DFT results

| Compound | Space group | System | Theory | Remark | Result |
|---|---|---|---|---|---|
| KBa<sub>3</sub>Mn<sub>6</sub>Ga<sub>2</sub>As<sub>8</sub> | P-3m1, no. 164 | double counting: fixed, bands: r2scan, kelvin: 600 | r2SCAN+DMFT at 600 K with a fixed double counting, paramagnetic, with an assumed rate for phonons | - | dc resistivity ρ at T = 600 K (DMFT) 889 uOhm cm; Seebeck coefficient S of the paramagnetic phase at T = 600 K from DMFT -82 uV/K |
| Mn3As | I-4 | double counting: fixed, bands: r2scan, kelvin: 600 | r2SCAN+DMFT at 600 K with a fixed double counting, paramagnetic, with an assumed rate for phonons | - | dc resistivity ρ at T = 600 K (DMFT) 238 uOhm cm; Seebeck coefficient S of the paramagnetic phase at T = 600 K from DMFT -7 uV/K |
| Co7ZnB4 | Pmm2 | - | r2SCAN+DMFT at 600 K with a fixed double counting, paramagnetic, with an assumed rate for phonons | - | dc resistivity ρ at T = 600 K (DMFT) 131 uOhm cm |
| Mn<sub>2</sub>PdAl<sub>2</sub>B<sub>2</sub> | Cmmm, no. 65 | double counting: fixed, bands: r2scan, kelvin: 600 | r2SCAN+DMFT at 600 K with a fixed double counting, paramagnetic, with an assumed rate for phonons | - | dc resistivity ρ at T = 600 K (DMFT) 100 uOhm cm |
| FePd<sub>6</sub> | C2/m, no. 12 | - | r2SCAN+DMFT at 600 K with a fixed double counting, paramagnetic, with an assumed rate for phonons | with mostly assumed scattering | dc resistivity ρ at T = 600 K (DMFT) 61 uOhm cm; Seebeck coefficient S of the paramagnetic phase at T = 600 K from DMFT 17 uV/K |
| L12 Co<sub>3</sub>Pt | - | double counting: fixed, bands: r2scan, kelvin: 600 | r2SCAN+DMFT at 600 K with a fixed double counting, paramagnetic, with an assumed rate for phonons | - | dc resistivity ρ at T = 600 K (DMFT) 24 uOhm cm |
| Ta2CrCo20B6 | Fm-3m | double counting: fixed, bands: r2scan, kelvin: 600 | r2SCAN+DMFT at 600 K with a fixed double counting, paramagnetic, with an assumed rate for phonons | - | dc resistivity ρ at T = 600 K (DMFT) 89 uOhm cm |
| FeCoAl | P3m1, no. 156 | - | r2SCAN+DMFT at 600 K with a fixed double counting, paramagnetic, with an assumed rate for phonons | - | dc resistivity ρ at T = 600 K (DMFT) 243 uOhm cm; DMFT Seebeck coefficient at 600 K -16 uV/K |